First-principles data

| Compound | Case | Method | Remark | Result |
|---|---|---|---|---|
| α-cristobalite SiO2(101) with 4.9 single silanols per nm² | surface O atom (bonded to H and Si, and to Ga of the adsorbate; donating an H bond to O; level with the adsorbate-free surface's top heavy atom) beside intact adsorbed GaEt3, coverage 0.61 per nm² | r2SCAN ΔSCF on r2SCAN+rVV10 geometries | its lab check passed, but had no case like this | O 1s binding energy (referenced to the vacuum level of the adsorbate-free surface, calibrated to one measured line) 538.73 eV; O 1s CLS relative to the substrate component 0.76 eV; initial-state O 1s chemical shift referenced to the substrate signal 0.65 eV; final-state (screening) contribution to the O 1s binding energy shift from the substrate line 0.11 eV |
| bare monoclinic HfO2(001) | surface O atom (bonded to 2 Hf, and to Al of the adsorbate; 0.1 Å above the adsorbate-free surface's top heavy atom; O-Hf 2.02 to 2.22 Å, O-adsorbate Al 1.81 Å) beside reacted AlMe3 (split into C2H6Al (on Hf and O) and CH3 (on Hf)), coverage 0.95 per nm² | HSE06 ΔSCF on r2SCAN+rVV10 geometries | its lab check passed, but had no case like this; the surface is metastable, as it has a lower form; other products may be lower | O 1s binding energy (referenced to the vacuum level of the adsorbate-free surface, calibrated to one measured line) 535.99 eV; O 1s CLS relative to the substrate component -0.05 eV |
| hydroxylated α-Al2O3(0001), with 15.3 bridging OH per nm² | surface O atom (bonded to H and 2 Al, and to Al of the adsorbate; donating 2 H bonds to O; 0.1 Å above the adsorbate-free surface's top heavy atom) beside the adsorbed product of the step O-H* + AlMe2(OiPr) → O-AlMe(OiPr)* + CH4, coverage 0.73 per nm² | PBEsol ΔSCF on r2SCAN+rVV10 geometries | its lab check passed, but had no case like this; the product may have lower forms | O 1s binding energy (referenced to the vacuum level of the adsorbate-free surface, calibrated to one measured line) 536.18 eV; O 1s CLS relative to the substrate component 1.84 eV |